DFT results

Calculations on a Ga atom (bonded to 4 O; 3.76 Å from the defect) at interstitial H (charge +1; as a hydroxyl; nearest metals Ga at 2.4 Å, Ga at 2.6 Å, Ga at 2.6 Å, Ga at 3.1 Å and Ga at 3.4 Å) in amorphous Ga2O3 with LAK on r²SCAN geometries (remark: such values missed their lab check; a learned potential made the glass; includes a lasting rearrangement of the glass) yield a gallium-71 quadrupolar coupling C_Q of 37.3 MHz.
With r²SCAN with semicore states, we obtain for a Ga atom (bonded to 6 O at 1.85 to 2.31 Å) in low-density non-crystalline InGaZnO4 (mass density 5.53 g/cm³) (sample 7, generated by quenching, no defect introduced) (remark: such values missed their lab check; a learned potential made the glass; the sign means little, as η is near 1) a gallium-71 quadrupolar coupling C_Q of 32.9 MHz.
Calculations on a Ga atom (bonded to 4 O at 1.82 to 1.89 Å) (the lower in coupling of 2 such) in a-In–Ga–Zn–O with cation ratio In:Ga:Zn = 1:3:2 (sample 2, generated by quenching, no defect introduced) with DFT-r2SCAN (remark: such values missed their lab check; a learned potential made the glass; the sign means little, as η is near 1) yield a gallium-71 quadrupolar coupling C_Q of 9.8 MHz and a quadrupolar asymmetry parameter η_Q of 0.91.